Li4V2F9 (P-3c1) | r2SCAN+U | magnetisation 0.39 T
monoclinic UCu₂Ba₂S₅ (C2/m) | r2SCAN | magnetisation 0.099 T
tetragonal GaPtRhNi (I-4m2) | r2SCAN | magnetisation 0.32 T | spin polarisation at Fermi level -53 %
InTiSe2 (P-6m2) | r2SCAN | magnetisation 0.12 T | spin polarisation at Fermi level 44 %
La2ScCo9 (R-3m) | r2SCAN | magnetisation 0.79 T | spin polarisation at Fermi level -48 %
cubic PuGaF₆ (Fm-3m) | r2SCAN+U | magnetisation 0.40 T
tetragonal Rh₂CoYB (P4/mmm) | r2SCAN | magnetisation 0.16 T | spin polarisation at Fermi level -84 %
TiFe4Ga (F-43m) | r2SCAN | magnetisation 1.10 T | spin polarisation at Fermi level 33 %
monoclinic MnMgCl₆ (C2) | r2SCAN+U+rVV10 | magnetisation 0.19 T
SrEu(OH)2Br2 (Cm) | r2SCAN | magnetisation 0.53 T
tetragonal Ag₂Sc₂Y (P4/mbm) | r2SCAN | magnetisation 0.13 T | spin polarisation at Fermi level -17 %
orthorhombic Nb₂RaF₁₁ (Ibam) | r2SCAN | magnetisation 0.047 T | spin polarisation at Fermi level 100 %
cubic PtCo₅S₈ (F-43m) | r2SCAN | magnetisation 0.057 T | spin polarisation at Fermi level 63 %
tetragonal Cu₂Ni₅Fe (I4/mmm) | r2SCAN | magnetisation 0.83 T | spin polarisation at Fermi level -42 %
tetragonal NbMnO₄ (I-4m2) | r2SCAN+U | magnetisation 0.63 T | spin polarisation at Fermi level 100 %
tetragonal Pt₄Pd₄Ir (I4/mmm) | r2SCAN | magnetisation 0.34 T | spin polarisation at Fermi level -40 %
K2U2TiTe6 (C2/m) | r2SCAN+rVV10 | magnetisation 0.18 T | spin polarisation at Fermi level 100 %
Ca4AgBi (C2/c) | r2SCAN | magnetisation 0.025 T | spin polarisation at Fermi level -22 %
ScPuSe2 (R-3m) | r2SCAN | magnetisation 0.72 T | spin polarisation at Fermi level 48 %
FeAl (R-3m) | r2SCAN | magnetisation 1.02 T | spin polarisation at Fermi level -72 %
Tl3CeAc2Se6 (C2/m) | r2SCAN+rVV10 | magnetisation 0.030 T
orthorhombic Eu₃LiO₄ (Pnma) | r2SCAN | magnetisation 2.05 T | spin polarisation at Fermi level 100 %
hexagonal Pb₃ZnLa₅ (P6₃/mcm) | r2SCAN | magnetisation 0.099 T | spin polarisation at Fermi level 66 %
CoRuRh2 (P4/mmm) | r2SCAN | magnetisation 0.58 T | spin polarisation at Fermi level -34 %